crystal; symmetry; functional; magnetization M [μ_B/atom]
tetragonal La5Si2As; #140; DFT (r2SCAN); 0.2
orthorhombic CaMnO(BO3); #62; r2SCAN+U; 0.6
Na2Cr2TiS6; C2/m; DFT (r2SCAN); 0.0
LiCuMnO4; Imma; r2SCAN+U; 0.1
tetragonal Ti8Al; #139; DFT (r2SCAN); 0.0
orthorhombic NaFe3O5; #58; r2SCAN+U; 0.0
tetragonal ordered MnCoPdGa0.5Al0.5; #115; DFT (r2SCAN); 1.3
Y6Cu2S; P21/c; DFT (r2SCAN); 0.2
SrPuNi2P2; P-3m1; DFT (r2SCAN); 0.8
monoclinic KCoMn2Br8; #10; r2SCAN+U+rVV10; 0.5
monoclinic Eu3Ga4Ge6; #12; DFT (r2SCAN); 1.6
monoclinic NaLi3NiTeO6; #5; r2SCAN+U; 0.0
Y2FeNi3Ge4; P-4m2; DFT (r2SCAN); 0.0
K2YNpSe4; P2/m; r2SCAN+rVV10; 0.5
Ti3PdO; I4/mcm; DFT (r2SCAN); 0.3
rhombohedral Na3Cr3TiSe8; #166; DFT (r2SCAN); 0.6
monoclinic Na3Sr2PdO6; #12; DFT (r2SCAN); 0.1
AgGa4S7; Pmn21; r2SCAN+rVV10; 0.1
CaRuBN; P4/nmm; DFT (r2SCAN); 0.1
Cs3AmF8; I4/mmm; DFT (r2SCAN); 0.3
orthorhombic MgTiO(BO3); #26; r2SCAN+U; 0.0
MnPaAsO6; P-31c; r2SCAN+U; 0.0
tetragonal EuSb2O4Cl; #123; DFT (r2SCAN); 0.0
monoclinic Ag4Br3F2; #15; DFT (r2SCAN); 0.0